Computed values

Within LAK, Ta2VMo3 (space group P4/mmm, No. 123) is found to have a DOS within ~0.2 eV of EF of 0.835 states/eV per atom.